At the r2SCAN level, LiPt2Cd (space group Fm-3m) shows a ΔEf of -0.4 eV/atom.